Calculated properties

- elemental silicon [Fd-3m, No. 227], Cl_i at the Frank partial (vacancy type), Burgers vector 1/3⟨111⟩, line along ⟨110⟩, fault plane (111), core structure: 5/7 ring, with every atom fourfold, one defect per 15.4 Å of line: HSE06 on r2SCAN geometries (remark: the same calculation in r2SCAN missed its lab check) binding energy to the dislocation (positive if they attract, charge +1) 2.21 eV, binding energy to the dislocation (positive if they attract, charge 0) 2.50 eV
- SiC [P63mc], interstitial He at the C core of the Frank partial of vacancy type, 4H polytype, Burgers vector 1/4[0001], line along ⟨11-20⟩, fault plane (0001), lowest core structure found, one defect per 12.3 Å of line: HSE06 on r2SCAN geometries (remark: the same calculation in r2SCAN missed its lab check in Si; the clean core has a lower form, which was corrected for; the core shifts or is rebuilt, so it depends on the defects' spacing; an electronic state is unsure) binding energy to the dislocation (positive if they attract, Fermi level 0.74 eV above the valence band) 0.98 eV, binding energy to the dislocation (positive if they attract, Fermi level 2.27 eV above the valence band) 0.39 eV